DFT results

m-Hf0.5Zr0.5O2 (011) slab in vacuum (P21/c, 8 cation layers), Hf and Zr in alternate planes, with 1 × (O replaced by NH) on each face per 38 Å² cell by r2SCAN on r2SCAN+rVV10 geometries (remark: not checked against measurements; sensitive to the arrangement of H) -> absolute vacuum-level difference between the two surfaces 0.04 eV
polar o-phase (Pca21) HfO2 (100) film with 6 layers of metal ions and vacuum on both sides, polar axis c, with 1 H2O taken up on each face per 25 Å² cell by LDA on r2SCAN+rVV10 geometries (remark: not checked against measurements; sensitive to the arrangement of H) -> absolute vacuum-level difference between the two surfaces 0.00 eV
m-ZrO2 (111) slab in vacuum (P21/c, 5 cation layers), with 1 HF taken up on each face per 49 Å² cell by PBEsol on r2SCAN+rVV10 geometries (remark: not checked against measurements; sensitive to the arrangement of H) -> absolute vacuum-level difference between the two surfaces 0.00 eV